First-principles data

LaTiZnGe2 in I-4m2 was studied in DFT-PBEsol, where its stiffness matrix element C13 equals 61.59 GPa, its stiffness matrix element C33 equals 137.4 GPa, its stiffness matrix element C44 equals 52.11 GPa, its largest on-site spin moment equals 0.137 μB, its isotropically averaged Drude plasma energy equals 2.501 eV and its basal-plane Drude plasma energy ħω_p equals 2.434 eV.
AlCu2Ni in P4/mmm, No. 123 was studied in DFT-PBEsol, where its stiffness matrix element C13 equals 139.4 GPa, its stiffness matrix element C33 equals 225.6 GPa, its stiffness matrix element C44 equals 100.1 GPa, its isotropically averaged Drude plasma energy equals 6.436 eV, its basal-plane Drude plasma energy ħω_p equals 6.861 eV and its intraband plasma energy for polarisation parallel to the c axis equals 5.490 eV.
Within HISS, Hg2CdMgS4 in I-42m, No. 121 is found to have a stiffness matrix element C13 of 56.58 GPa, a stiffness matrix element C33 of 77.02 GPa, a stiffness matrix element C44 of 28.77 GPa, a Hill-averaged Poisson ratio of 0.361, a v_L (polycrystal) of 4.008 km s⁻¹ and a transverse acoustic velocity v_T in polycrystalline form of 1.870 km s⁻¹.
Within DFT-PBEsol, TaPt2 in I4/mmm is found to have a stiffness matrix element C13 of 191.7 GPa, a stiffness matrix element C33 of 497.9 GPa, a stiffness matrix element C44 of 104.1 GPa and a Hill-averaged Poisson ratio of 0.376.
InCuSc2 in P4/mmm, No. 123 was studied in SG4, where its stiffness matrix element C13 equals 69.59 GPa, its stiffness matrix element C33 equals 112.6 GPa, its stiffness matrix element C44 equals 62.53 GPa, its Hill-averaged Poisson ratio equals 0.281, its v_L (polycrystal) equals 4.945 km s⁻¹ and its transverse acoustic velocity v_T in polycrystalline form equals 2.731 km s⁻¹.
CuPtSr in P-6m2, No. 187 was studied in DFT-PBEsol, where its stiffness matrix element C13 equals 44.19 GPa, its stiffness matrix element C33 equals 79.73 GPa, its stiffness matrix element C44 equals 29.60 GPa, its isotropically averaged Drude plasma energy equals 4.615 eV, its basal-plane Drude plasma energy ħω_p equals 5.104 eV and its intraband plasma energy for polarisation parallel to the c axis equals 3.432 eV.
InSc2La in P4/mmm, No. 123 was studied in DFT-r2SCAN, where its stiffness matrix element C13 equals 36.20 GPa, its stiffness matrix element C33 equals 53.58 GPa, its stiffness matrix element C44 equals 47.43 GPa, its Hill-averaged Poisson ratio equals 0.226, its v_L (polycrystal) equals 3.956 km s⁻¹ and its transverse acoustic velocity v_T in polycrystalline form equals 2.354 km s⁻¹.
Within DFT-PBEsol, Zn3Cd2MgSe6 in P3m1, No. 156 is found to have a stiffness matrix element C13 of 37.66 GPa, a stiffness matrix element C33 of 102.2 GPa, a stiffness matrix element C44 of 16.42 GPa, a Hill-averaged Poisson ratio of 0.343, a v_L (polycrystal) of 3.998 km s⁻¹ and a transverse acoustic velocity v_T in polycrystalline form of 1.955 km s⁻¹.
GaZnIr2 in P4/mmm, No. 123 was studied in DFT-PBEsol, where its stiffness matrix element C13 equals 183.7 GPa, its stiffness matrix element C33 equals 357.3 GPa, its stiffness matrix element C44 equals 119.5 GPa, its isotropically averaged Drude plasma energy equals 6.708 eV, its basal-plane Drude plasma energy ħω_p equals 6.793 eV and its intraband plasma energy for polarisation parallel to the c axis equals 6.534 eV.
SnGe2SeTe2 in P3m1 was studied in rVV10, where its stiffness matrix element C13 equals 21.82 GPa, its stiffness matrix element C33 equals 36.69 GPa, its stiffness matrix element C44 equals 23.09 GPa and its Hill-averaged Poisson ratio equals 0.248.
Within DFT-PBEsol, Zn6S3Se2Te in P31m, No. 157 is found to have a stiffness matrix element C13 of 39.16 GPa, a stiffness matrix element C33 of 130.7 GPa, a stiffness matrix element C44 of 24.42 GPa, a Hill-averaged Poisson ratio of 0.308, a v_L (polycrystal) of 4.632 km s⁻¹ and a transverse acoustic velocity v_T in polycrystalline form of 2.440 km s⁻¹.
Within DFT-PBEsol, SnSc2Mg in P4/mmm, No. 123 is found to have a stiffness matrix element C13 of 55.88 GPa, a stiffness matrix element C33 of 97.42 GPa, a stiffness matrix element C44 of 61.78 GPa, a Hill-averaged Poisson ratio of 0.248, a v_L (polycrystal) of 5.234 km s⁻¹ and a transverse acoustic velocity v_T in polycrystalline form of 3.029 km s⁻¹.